BaPt2P3 (barium platinum phosphide) [P2_1/c], hole-type charge carriers by r²SCAN+SOC (remark: The undoped crystal's own electrons and holes change the coefficient by 10 μV/K or more up to 10¹⁸ per cm³ at 300 K, up to 10²⁰ at 600 K and up to 10²⁰ at 900 K, and the second set's often at heavier doping and lower temperature too. Those values hang on the gap, and on giving electrons and holes the same relaxation time. r2SCAN usually makes a gap too narrow. HSE06 gives these bands a gap of 0.46 eV) -> S (300 K, doping 1e+18 cm⁻³) 261 uV/K, S (300 K, doping 1e+19 cm⁻³) 234 uV/K, S (300 K, doping 1e+20 cm⁻³) 126 uV/K, S (300 K, doping 1e+21 cm⁻³) 53 uV/K
HgZnS2 [Cm], holes by HSE06+SOC -> S (300 K, doping 1e+18 cm⁻³) 475 uV/K, S (300 K, doping 1e+19 cm⁻³) 282 uV/K, S (300 K, doping 1e+20 cm⁻³) 128 uV/K, S (300 K, doping 1e+21 cm⁻³) 58 uV/K